{"formula": "WV6Ge", "sg": "Pm-3", "case": "neutral germanium-on-vanadium antisite defect, 32-atom cell, chemical potentials of the pure elements", "xc": "hybrid DFT (HSE06)", "remark": "doubtful: it includes the strain energy of another functional's geometry", "defect formation energy [eV]": 0.43}
{"formula": "AlB2-type thorium disilicide", "case": "neutral missing thorium atom, Si-rich limit, 24-atom supercell", "xc": "PET-MAD-S 1.6 (machine-learned potential)", "defect formation energy [eV]": 1.96}
{"formula": "Cu3Ag5", "sg": "Cm", "case": "neutral missing copper atom (next to 8 Ag and 4 Cu), Cu-rich limit, 32-atom supercell", "xc": "r2SCAN+rVV10", "defect formation energy [eV]": 0.86}
{"formula": "Ni3Ag3TeO8", "sg": "C2/m", "case": "neutral missing silver atom (site 2 of 2), 30-atom cell, chemical potentials of the pure elements", "xc": "DFT-PBEsol", "defect formation energy [eV]": -0.03}